With HISS, we obtain for Cs2PdTeSe (space group Pmc21) (remark: doubtful: the cell and its end members may not have kept one structure) an energy of mixing from Cs2PdTe2 and Cs2PdSe2 in the Pbam structure of 8.306 meV/atom.